Q: What does r2SCAN give for Ag2SiSe3 (P21/c)?
A: The magnetic moment per atom is 0.00 μ_B/atom.

Q: What does r2SCAN+rVV10 give for Ba$_3$Ca$_2$N$_6$Si$_2$ (C2/c, #15)?
A: The magnetic moment per atom is 0.00 μ_B/atom.